Calculations on an O atom (bonded to 1 In and 2 Ga; 3.41 Å from the defect) at interstitial H (charge -1; as H on metal; nearest metals Zn at 1.8 Å, In at 1.9 Å, Ga at 2.9 Å, Zn at 2.9 Å and In at 3.1 Å) in amorphous InGaZnO_x (In/Ga/Zn molar ratio 1/4/1) with HSE06 on r2SCAN geometries (remark: such values missed their lab check; a learned potential made the glass; usually not the lowest form at this charge) yield a ¹⁷O QCC (C_Q) of 6.05 MHz. Calculations on yttrium at the germanium position (Y_Ge) in α-quartz GeO2 (charge 0, spin 1/2, about C1 symmetry, nucleus: Y with 6 O at 2.04 to 3.05 Å, part of the defect, 2.48 Å from the atom with the most spin) with PBEsol on HSE06 geometries (remark: a lower, rearranged state exists; the isotropic part lacks core polarization) yield a ⁸⁹Y Fermi contact coupling a_iso of 5.41 MHz and an axial component b of the ⁸⁹Y hyperfine tensor (where A∥ = a + 2b) of 0.09 MHz. Calculations on an N atom (bonded to H, C and Si) of intact adsorbed SiH2(NHtBu)2 on clean Cu(111) (θ = 0.67 nm⁻²) with PBEsol ΔSCF on r2SCAN+rVV10 geometries (remark: its lab check passed, but had no case like this) yield a N 1s binding energy (referenced to the Fermi level, calibrated to one measured line) of 398.34 eV. With r2SCAN, we obtain for interstitial O near the interface of HfO2/SiO2 on Si(110) (depth 1.1 Å in a-SiO2 from interface 1, top Si(110) face/SiO2, binds to 2 Si in charge state 0 and to 2 Si in charge state -2) (remark: one site in one model; one charge is only metastable; its rebonding leaves an atom further out short of a bond; the defect moves or rebonds away from this site; the same calculation in HSE06 missed its lab check) a defect level (0/-1) above EV of silicon of 4.37 eV and a defect level (0/-2) above EV of silicon of 2.33 eV.